First-principles data

GGA-PBEsol predicts that CrTaN2 (space group R-3m, #166) has a D(E) averaged from about 0.2 eV below to about 0.2 eV above E_F of 0.483 states/eV per atom, an average electron speed at the Fermi level of 5.357 10⁵ m/s, a spin polarisation of the electronic states near the Fermi level of -6.24 % and a maximum site-projected spin moment of 1.876 μB.

WC predicts that CoPt3GeSi3 (space group Pm) (+2% biaxial strain in the (010) plane) has a D(E) averaged from about 0.2 eV below to about 0.2 eV above E_F of 0.306 states/eV per atom.

GGA-PBEsol predicts that Mn3Fe3Ge2 (space group P-6m2, #187) (uniaxial strain ε = -4.5% along [0001]) has a D(E) averaged from about 0.2 eV below to about 0.2 eV above E_F of 0.811 states/eV per atom, a spin polarisation of the electronic states near the Fermi level of 11.92 %, a maximum site-projected spin moment of 1.693 μB, a strain energy per atom of 26.20 meV per atom and a stress along the uniaxial loading direction (positive for tension) of -16.35 GPa.

r²SCAN+D3(BJ) predicts that NdAuAl (space group P63/mmc, #194) has a D(E) averaged from about 0.2 eV below to about 0.2 eV above E_F of 1.652 states/eV per atom, a spin polarisation of the electronic states near the Fermi level of 68.06 % and a maximum site-projected spin moment of 3.014 μB.

GGA-PBE predicts that alpha-Ti2O3 (uniaxial strain ε = -0.5% along [11-20]) (remark: doubtful) has a D(E) averaged from about 0.2 eV below to about 0.2 eV above E_F of 0.425 states/eV per atom.

r²SCAN predicts that B2 PdCu (space group Pm-3m) (remark: doubtful) has a D(E) averaged from about 0.2 eV below to about 0.2 eV above E_F of 0.568 states/eV per atom.

PW91 gives Co2MoVAs4 (space group P-6m2, #187) a D(E) averaged from about 0.2 eV below to about 0.2 eV above E_F of 0.583 states/eV per atom.

r²SCAN gives Fe2Mn (space group I4/mmm, #139) a D(E) averaged from about 0.2 eV below to about 0.2 eV above E_F of 1.163 states/eV per atom, an average electron speed at the Fermi level of 2.868 10⁵ m/s, a spin polarisation of the electronic states near the Fermi level of 7.79 % and a maximum site-projected spin moment of 2.632 μB.

LDA predicts that Mn5Co3N2 (space group Pmm2, #25) (remark: doubtful) has a D(E) averaged from about 0.2 eV below to about 0.2 eV above E_F of 0.811 states/eV per atom, a spin polarisation of the electronic states near the Fermi level of 30.36 % and a maximum site-projected spin moment of 2.613 μB.

LDA predicts that TaMoTe4 (space group P-6m2, #187) has a D(E) averaged from about 0.2 eV below to about 0.2 eV above E_F of 0.565 states/eV per atom.

GGA-PBEsol predicts that Sn4ZrGe5 (space group R3m, #160) has a D(E) averaged from about 0.2 eV below to about 0.2 eV above E_F of 0.223 states/eV per atom.

r²SCAN predicts that AuGa2 (space group P4/mmm, #123) has a D(E) averaged from about 0.2 eV below to about 0.2 eV above E_F of 0.322 states/eV per atom.

optB86b-vdW gives A15 V3Co (remark: doubtful) a D(E) averaged from about 0.2 eV below to about 0.2 eV above E_F of 0.800 states/eV per atom.

PW91 predicts that Sr2TiOsS6 (space group I4/m, #87) has a D(E) averaged from about 0.2 eV below to about 0.2 eV above E_F of 0.643 states/eV per atom.

GGA-PBEsol predicts that WCu (space group P4/mmm) has a D(E) averaged from about 0.2 eV below to about 0.2 eV above E_F of 0.784 states/eV per atom and an average electron speed at the Fermi level of 4.916 10⁵ m/s.

GGA-PBE predicts that a two-dimensional crystal of HfNbS4 (in-plane ε_xx = ε_yy = +2%) has a D(E) averaged from about 0.2 eV below to about 0.2 eV above E_F of 0.450 states/eV per atom.

GGA-PBEsol predicts that La2MoSbSe2 (space group P-4m2, #115) (external pressure of 3 GPa) has a D(E) averaged from about 0.2 eV below to about 0.2 eV above E_F of 0.792 states/eV per atom.

GGA-PBE gives a two-dimensional crystal of HfSnSe4 (lattice fixed to that of HfSnS4) (remark: doubtful) a D(E) averaged from about 0.2 eV below to about 0.2 eV above E_F of 0.194 states/eV per atom.

r²SCAN+rVV10 gives WPtS4 (space group P2/m) (at 0.5 GPa) a D(E) averaged from about 0.2 eV below to about 0.2 eV above E_F of 0.427 states/eV per atom.

r²SCAN gives NiAgAl2 (space group R3m, #160) (remark: doubtful) a D(E) averaged from about 0.2 eV below to about 0.2 eV above E_F of 0.414 states/eV per atom.

LDA predicts that VSSe (space group P-6m2) has a D(E) averaged from about 0.2 eV below to about 0.2 eV above E_F of 0.786 states/eV per atom, a spin polarisation of the electronic states near the Fermi level of -15.00 % and a maximum site-projected spin moment of 0.613 μB.

revTPSS predicts that PtNi3 (space group P2/m, #10) (external pressure of 12 GPa) has a D(E) averaged from about 0.2 eV below to about 0.2 eV above E_F of 1.229 states/eV per atom, an average electron speed at the Fermi level of 3.025 10⁵ m/s, a spin polarisation of the electronic states near the Fermi level of -50.53 % and a maximum site-projected spin moment of 0.677 μB.

GGA-PBE gives W3Al (space group Pm-3n, #223) a D(E) averaged from about 0.2 eV below to about 0.2 eV above E_F of 0.427 states/eV per atom, a G_Hill of 141.2 GPa, a Young's modulus E in the Hill approximation of 357.3 GPa, an elastic tensor component C11 of 507.5 GPa, an elastic tensor component C12 of 126.1 GPa and an elastic tensor component C44 of 115.3 GPa.

LDA predicts that Ni3Ag3Sn2 (space group Pm, #6) has a D(E) averaged from about 0.2 eV below to about 0.2 eV above E_F of 0.479 states/eV per atom.

GGA-PBE predicts that PbSiSb2 (space group P3m1, #156) has a D(E) averaged from about 0.2 eV below to about 0.2 eV above E_F of 0.240 states/eV per atom and an average electron speed at the Fermi level of 7.980 10⁵ m/s.

RPBE gives Rb5Ag3 (space group P3m1, #156) a D(E) averaged from about 0.2 eV below to about 0.2 eV above E_F of 0.400 states/eV per atom.

BLYP+SOC gives AuIn2 (space group Fm-3m) a D(E) averaged from about 0.2 eV below to about 0.2 eV above E_F of 0.395 states/eV per atom and an average electron speed at the Fermi level of 10.48 10⁵ m/s.

GGA-PBE gives Ca2SbTaO6 (space group P4/mmm, #123) a D(E) averaged from about 0.2 eV below to about 0.2 eV above E_F of 0.148 states/eV per atom.

GGA-PBEsol predicts that W3Ge2Si4 (space group Fmm2, #42) (uniaxial strain ε = +2.4% along [010]) (remark: doubtful) has a D(E) averaged from about 0.2 eV below to about 0.2 eV above E_F of 0.120 states/eV per atom.

r²SCAN+rVV10 predicts that Pd2Ni2GeSi3 (space group Pm, #6) has a D(E) averaged from about 0.2 eV below to about 0.2 eV above E_F of 0.321 states/eV per atom.

GGA-PBEsol predicts that HfZrCN (space group R3m, #160) has a D(E) averaged from about 0.2 eV below to about 0.2 eV above E_F of 0.240 states/eV per atom and an average electron speed at the Fermi level of 8.489 10⁵ m/s.

GGA-PBE gives FeB-type YCu (space group Pnma, #62) a D(E) averaged from about 0.2 eV below to about 0.2 eV above E_F of 0.679 states/eV per atom.